DFT results

[r2SCAN] NbVO₄ in P2/c, N at the O position (next to 2 Nb and 1 V), 1 out of 16: cell spin magnetic moment = 7 μB, largest single-site spin moment (m_max) = 1.580 μB
[r2SCAN] rhombohedral potassium niobate, Sn at the Nb position, 1 out of 7: cell spin magnetic moment = 1 μB, largest single-site spin moment (m_max) = 0.088 μB
[vdW-DF-cx] BiSrBS₄ in P-1, neutral S antisite on the Bi site, 28-atom supercell: cell spin magnetic moment = 1 μB, largest single-site spin moment (m_max) = 0.346 μB
[AM05] Al₂In₄P₅As in Cm, neutral In vacancy (site 2 of 4), 48-atom supercell (remark: doubtful: the moment doesn't fit the electron count, so bands are partly filled on this k-mesh): cell spin magnetic moment = 2.703 μB, largest single-site spin moment (m_max) = 0.257 μB
[LDA] Al₂Ga₂P₃As in Cmm2, neutral Al antisite on the As site, 32-atom supercell (remark: doubtful: the moment doesn't fit the electron count, so bands are partly filled on this k-mesh): cell spin magnetic moment = 1.012 μB, largest single-site spin moment (m_max) = 0.100 μB
[r2SCAN+rVV10] Cu3Au-type Pt₃Cr, Ag at the Cr position, 1 out of 8 (remark: doubtful): cell spin magnetic moment = 20.17 μB
[r2SCAN+D3(BJ)-ATM] SnSr₂Se₄ in Ama2, P at the Se position (4-fold site), 1 out of 16: cell spin magnetic moment = 1 μB, largest single-site spin moment (m_max) = 0.407 μB
[r2SCAN] CaSnO3 in R-3, Mn substituting for Sn, 1 in 6: cell spin magnetic moment = 3 μB, largest single-site spin moment (m_max) = 2.718 μB
[vdW-DF] AlBi₂LaO₆ in R3, Sr at the La position, 1 out of 4: cell spin magnetic moment = 1 μB, largest single-site spin moment (m_max) = 0.143 μB
[WC] calcium metagermanate perovskite in Pnma, P at the O position (4-fold site), 1 out of 24: cell spin magnetic moment = 1 μB, largest single-site spin moment (m_max) = 0.634 μB
[PBEsol+SOC] rhombohedral lithium niobate in R3c, Si at the Li position, 25% Si doping: cell spin magnetic moment = 2.987 μB, largest single-site spin moment (m_max) = 0.942 μB, largest magnitude of the atomic orbital moment μ_L = 0.052 μB
[AM05] InNaK₂As₂ in C2/c, Ge at the As position, 1 out of 8: cell spin magnetic moment = 1 μB, largest single-site spin moment (m_max) = 0.241 μB
[r2SCAN] La₃NPSb in P2₁/m, Ce at the La position (16-fold site), 1 out of 12 (remark: doubtful: the moment doesn't fit the electron count, so bands are partly filled on this k-mesh): cell spin magnetic moment = 0.778 μB, largest single-site spin moment (m_max) = 0.723 μB
[PBEsol] ZrF₄ (zirconium tetrafluoride), neutral Zr vacancy in a sheet, 40-atom supercell: cell spin magnetic moment = 4 μB, largest single-site spin moment (m_max) = 0.491 μB
[r2SCAN+rVV10] Al₂SrGe₂O₈ in P-3, Ga at the Ge position, 12.5% Ga doping: cell spin magnetic moment = 1 μB, largest single-site spin moment (m_max) = 0.651 μB
[PBEsol] Ga₂S₂Te in I4₁md, Ti at the Ga position, 1 out of 12: cell spin magnetic moment = 1 μB, largest single-site spin moment (m_max) = 0.704 μB